Simulation summary

Task: estimate the HSE06-D3(BJ) on r²SCAN+rVV10 geometries result for a bilayer of MoSiGeN4 (N-Ge-N-Mo-N-Si-N from the bottom) on MoSiGeN4 (N-Si-N-Mo-N-Ge-N from the bottom) midway between AbBcBbA BcCaCcB and AbBcBbA CaAbAaC stacking (sites lettered from the bottom, anions in capitals) (remark: not checked against measurements; sensitive to the layer spacing, which this method didn't relax).
Answer: energy relative to AbBcBbA BcCaCcB stacking 18.69 meV per unit cell

Task: estimate the HSE06-D3(BJ) on r²SCAN+rVV10 geometries result for a parallel bilayer of WGe2N4 in AbBcBbA AbBcBbA stacking (stacking sequence read from the bottom up, capital letters denote anions) (remark: not checked against measurements; sensitive to the layer spacing, which this method didn't relax).
Answer: energy relative to AbBcBbA BcCaCcB stacking 108.67 meV per unit cell

Task: estimate the rev-vdW-DF2 result for a parallel bilayer of MoSi2N4 in AbBcBbA AbBcBbA stacking (anion sites in capitals, lowest plane first, at a biaxial strain of -2%) (remark: not checked against measurements).
Answer: energy relative to AbBcBbA BcCaCcB stacking 50.01 meV per unit cell and interlayer spacing between the facing atomic planes 3.429 Å